First-principles data

La2Se3Sr (space group P-3m1) was studied in DFT (LDA), where its E_form equals -2.06 eV per atom.

Cs2F5Mo (space group P4/mmm) (+1.5% (001) biaxial strain) was studied in DFT-PBEsol (remark: not the ground state), where its net magnetic moment μ equals 0.38 μB/atom.

Rh3CoGa2 (space group P2/m) was studied in DFT-r2SCAN, where its net magnetic moment μ equals 0.49 μB/atom.

Ba2MgIn3 (space group Cm) was studied in DFT-r2SCAN, where its unit cell dimension a equals 12.29 Å, its lattice constant b equals 5.235 Å, its length of lattice vector c equals 8.633 Å, its crystallographic density Dx equals 5.385 g cm⁻³, its average nearest-neighbor distance equals 3.210 Å and its β angle of the conventional unit cell equals 134.4 deg.

Ge2SSn2Te3 (space group R3m) (+3% (0001) biaxial strain) was studied in DFT-PBEsol, where its strain energy equals 12.08 meV/atom and its direction-averaged in-plane stress σip (positive for tension) equals 2.346 GPa.

Al2BrIS2 (space group Pmm2) was studied in SG4 (remark: doubtful), where its orientationally averaged effective hole mass (harmonic average) equals 0.456 m₀.

SrCaS4 (space group P2/c) was studied in DFT-HSE06, where its cell volume per atom equals 24.9 Å³ per atom.

AgSn2Te3 (space group Immm) (ε_[010] = +3%, uniaxial) was studied in DFT-r2SCAN, where its cell volume per atom equals 29.7 Å³ per atom.

Within DFT-r2SCAN, Au5Sr (space group F-43m) (remark: without LO-TO splitting) is found to have a highest phonon wavenumber at q = 0 (without LO–TO splitting) of 198 cm-1.

CuF3 (space group C2/m) was studied in HSE06+D3(BJ) (remark: without LO-TO splitting), where its highest phonon wavenumber at q = 0 (without LO–TO splitting) equals 528 cm-1.

Within DFT (LDA), AlIrLi2O4 (space group P2/m) (remark: without LO-TO splitting) is found to have a highest phonon wavenumber at q = 0 (without LO–TO splitting) of 625 cm-1.

K3P2SbSr3 (space group P-62m) was studied in DFT-PBEsol, where its E_form equals -0.57 eV per atom.

Within DFT-PBEsol, K3ClBr2 (space group P-3m1) is found to have a static dielectric constant ε0 of 5.3.

Within HISS, InGa3TiSb5 (space group R3m) is found to have a net magnetic moment μ of 0.10 μB/atom.

Al4N2PSb (space group Pm) was studied in DFT-PBEsol (remark: doubtful), where its electrical resistivity at 300 K equals 92.8 μΩ·cm.

Within r2SCAN+D3(BJ), WMoS3Se (space group P3m1) (+3.6% uniaxial strain along [0001]) is found to have a calculated band gap Eg of 0.87 eV.

AlAu2 (space group Cmmm) was studied in PET-MAD-S 1.6 (machine-learned potential), where its wavenumber of the lowest-lying optical phonon at the Brillouin zone centre (negative if imaginary) equals -51.62 cm-1.

Ba2Pt (space group R-3m) was studied in PBEsol+SOC, where its density of states within about 0.2 eV of the Fermi energy equals 0.535 states/eV per atom and its average electron speed at the Fermi level equals 4.103 10⁵ m/s.

Within TASK, Ge3S5Se (space group Cm) (remark: doubtful) is found to have an electron band mass of 0.38 m₀.

Within HSE06+BSE, CN2Zn (space group R-3m) is found to have a lowest direct exciton binding energy of 0.376 eV and a n at 589 nm including e–h interaction of 2.203.

Within DFT-PBEsol, As2GeMgO8 (space group C2/m) is found to have a bulk modulus K of 81 GPa.

B4Ca2NOZn4 (space group Cmmm) was studied in DFT-r2SCAN, where its cell volume per atom equals 12.1 Å³ per atom.

Within DFT-r2SCAN, Al2As3Bi2In3 (space group R3m) (remark: without LO-TO splitting) is found to have a highest phonon wavenumber at q = 0 (without LO–TO splitting) of 350 cm-1.

Within PET-OMat-S (machine-learned potential), AlAsGa3P3 (space group R3m) is found to have a wavenumber of the lowest-lying optical phonon at the Brillouin zone centre (negative if imaginary) of 61.47 cm-1, a lattice thermal conductivity at 300 K, averaged over x, y and z of 42.39 W/(m K), a 300 K lattice thermal conductivity (LTC) transverse to the c axis of 46.39 W/(m K), a phonon thermal conductivity along the c-axis at 300 K of 34.38 W/(m K) and an average κL at 300 K (isotopically pure) of 43.91 W/(m K).